Compound, System, Method, Remark, Result
"2×1 dimer-reconstructed (100) face of Si0.5Ge0.5, with one Cl bonded to each dimer atom, once it has adsorbed 6.5 × 10¹⁴ O cm⁻²", "reaction 1/2 O2(g) → O(surface), lateral cell area of 1.23 nm²", HSE06//r²SCAN+rVV10, "r2SCAN+rVV10 missed its lab check on metals; a rebuilt layer, which a real surface needn't reach; one random arrangement of the alloy", average reaction energy from zero to this coverage -3.67 eV; mean ΔE_rxn from 3.3 nm⁻² up to this coverage -3.72 eV
"(-111) surface of monoclinic ZrO2, bare at first, then loaded with 3.0 HBr per nm²", "reaction HBr(g) → HBr(surface, split or whole), lateral cell area of 1.33 nm²", RPBE//r²SCAN+rVV10, "not checked against measurements; a rebuilt layer, which a real surface needn't reach", average reaction energy from zero to this coverage -1.08 eV; mean ΔE_rxn from 1.5 nm⁻² up to this coverage -0.93 eV